Simulation summary

1. ZrCo6SiGe5 in P6mm, ε_biax = -1.5% in the (0001) plane: DFT (PBEsol) strain-induced change in total energy 7.230 meV/atom, mean biaxial stress (tension positive) -6.126 GPa
2. rocksalt CsI, +3% (001) biaxial strain, out-of-plane dimension fixed: MACE-MPA-0 (machine-learned potential) strain-induced change in total energy 8.779 meV/atom, mean biaxial stress (tension positive) 0.763 GPa
3. ZnSiN2 in P3m1, uniaxial strain ∥ [0001]: +1%: PET-MAD-S 1.6 (machine-learned potential) strain-induced change in total energy 1.259 meV/atom, tension-positive uniaxial stress 3.752 GPa
4. ordered Hf0.4Zr0.6O2 in R-3m, uniaxial strain ∥ [0001]: -2%: PET-MAD-S 1.6 (machine-learned potential) strain-induced change in total energy 3.135 meV/atom, tension-positive uniaxial stress -4.638 GPa
5. GaZnPS in R3m, ε_biax = -0.5% in the (0001) plane: DFT-LDA strain-induced change in total energy 0.624 meV/atom, mean biaxial stress (tension positive) -0.962 GPa
6. ordered Sn0.125Ge0.875 in Pmm2, ε_biax = +1.6% in the (001) plane: DFT (PBE) strain-induced change in total energy 4.604 meV/atom, mean biaxial stress (tension positive) 1.852 GPa
7. w-BN in P6_3mc, ε_biax = -1% in the (10-10) plane: GFN1-xTB (tight binding) strain-induced change in total energy 3.829 meV/atom, mean biaxial stress (tension positive) -10.58 GPa
8. zincblende InAs, -2.4% (001) biaxial strain, out-of-plane dimension fixed: DFT (PBE) strain-induced change in total energy 12.20 meV/atom, mean biaxial stress (tension positive) -2.901 GPa
9. HgCd6PbSe8 in Pm, +1.5% (001) biaxial strain, out-of-plane dimension fixed: DFT (PBEsol) strain-induced change in total energy 3.565 meV/atom, mean biaxial stress (tension positive) 1.441 GPa
10. beta-Hg3K2Ge2S8, strained +2.25% in shear between [001] and [010]: DFT (PBE) strain-induced change in total energy 0.373 meV/atom, shear stress τ 0.192 GPa
11. MgZnO2 in P3m1, +4.5% shear strain between [1-100] and [11-20]: PBE+U strain-induced change in total energy 3.700 meV/atom, shear stress τ 2.152 GPa
12. NbPb2ScO6 in Pmm2, strained +1.5% in shear between [010] and [001]: DFT (PBE) (remark: doubtful: the cells may differ in a second way, such as a distortion that only some of them made, so their differences needn't come from the stated change) strain-induced change in total energy -0.039 meV/atom, shear stress τ 0.407 GPa
13. beta′-RuNb, uniaxial strain ∥ [110]: -2.4%: DFT (PBEsol) (remark: doubtful) strain-induced change in total energy 4.897 meV/atom
14. V2Ti2HfN5 in R-3m, uniaxial strain ∥ [0001]: -1.6%: PET-OMat-S (machine-learned potential) strain-induced change in total energy 2.477 meV/atom, tension-positive uniaxial stress -5.081 GPa
15. TiWO5 in Pmn21, +1% biaxial strain in the (001) plane: PET-OMAD-S (machine-learned potential) strain-induced change in total energy 2.091 meV/atom, mean biaxial stress (tension positive) 2.518 GPa
16. ordered In0.75Al0.25Sb in Cm, ε_biax = +3% in the (010) plane: PET-OMat-S+D3(BJ) (machine-learned potential) strain-induced change in total energy 14.73 meV/atom, mean biaxial stress (tension positive) 2.303 GPa
17. AlGa3P4 in P-43m, +1.2% biaxial strain in the (001) plane: PET-MAD-S 1.6 (machine-learned potential) strain-induced change in total energy 2.203 meV/atom, mean biaxial stress (tension positive) 1.445 GPa
18. WTeMo2O12 in P4, -2.25% biaxial strain in the (100) plane, other dimensions held: PET-OMat-S (machine-learned potential) strain-induced change in total energy 13.60 meV/atom, mean biaxial stress (tension positive) -7.575 GPa
19. C, 2D form, uniaxial strain of +2.25% in the sheet plane, transverse to the shortest primitive vector: DFT-LDA strain-induced change in total energy 12.62 meV/atom, uniaxial stress (tension positive) 7.647 N/m
20. In4As3Sb in Cm, +1% biaxial strain in the (001) plane: DFT-LDA strain-induced change in total energy 1.588 meV/atom, mean biaxial stress (tension positive) 0.852 GPa
21. Sn5CdO6 in Cm, uniaxial strain ∥ [100]: +0.75%: DFT-LDA strain-induced change in total energy 0.267 meV/atom, tension-positive uniaxial stress 0.654 GPa
22. InAlO3 in R3, -1% biaxial strain in the (0001) plane: DFT (PBEsol) strain-induced change in total energy 2.995 meV/atom, mean biaxial stress (tension positive) -4.138 GPa
23. LiOH in P4/nmm, uniaxial strain ∥ [110]: -0.8%: r²SCAN+D3(BJ) strain-induced change in total energy 0.138 meV/atom, tension-positive uniaxial stress -0.674 GPa
24. Au2AgIn in Pmm2, +1.2% shear strain between [001] and [100]: PET-OMat-S (machine-learned potential) strain-induced change in total energy 0.237 meV/atom, shear stress τ 0.326 GPa
25. ScBN2 in Cm, +1.6% biaxial strain in the (100) plane: DFT (PBEsol) strain-induced change in total energy 6.171 meV/atom, mean biaxial stress (tension positive) 6.440 GPa
26. Ga in Cmce, uniaxial strain ∥ [010]: +1.6%: MACE-MPA-0 (machine-learned potential) strain-induced change in total energy 0.762 meV/atom, tension-positive uniaxial stress 0.781 GPa
27. ordered Hf0.5Zr0.5O2 in P2_1, ε_biax = +0.8% in the (100) plane: DFT (PBE) strain-induced change in total energy 1.630 meV/atom, mean biaxial stress (tension positive) 3.003 GPa
28. SnSi2Ge3 in P3m1, +3% (0001) biaxial strain, out-of-plane dimension fixed: GFN1-xTB (tight binding) strain-induced change in total energy 19.31 meV/atom, mean biaxial stress (tension positive) 3.819 GPa
29. MoW2C3 in P-6m2, uniaxial strain ∥ [11-20]: +2%: PET-OMat-S (machine-learned potential) strain-induced change in total energy 7.121 meV/atom, tension-positive uniaxial stress 10.89 GPa
30. Co3Ta in R-3m, +2.4% (0001) biaxial strain, out-of-plane dimension fixed: EAM (force field) strain-induced change in total energy 22.33 meV/atom, mean biaxial stress (tension positive) 11.53 GPa
31. wurtzite MgO in P6_3mc, +2.25% (0001) biaxial strain, out-of-plane dimension fixed: DFT (PBE) strain-induced change in total energy 10.09 meV/atom, mean biaxial stress (tension positive) 5.835 GPa
32. AlInZn3O6 in R3m, ε_biax = +0.5% in the (0001) plane: r2SCAN meta-GGA strain-induced change in total energy 0.439 meV/atom, mean biaxial stress (tension positive) 1.361 GPa